Simulation summary

Within HISS, low-density a-InGaZnO4 (5.53 g/cm³) with interstitial H (168-atom sample no. 5, Fermi level at the conduction band minimum, against ½H2) (remark: a learned potential made the glass; not checked against measurements) is found to have an E_form (q = +1, most stable site) of -1.05 eV and a lowest formation energy over sites at charge -1, considering only hydride configurations at -1 of -0.30 eV.